Computed values

The (010) surface of Cu2GeS2Se (Imm2) (11.2 Å film) was studied in HSE06 hybrid DFT, where its E_vac − E_VBM equals 5.21 eV.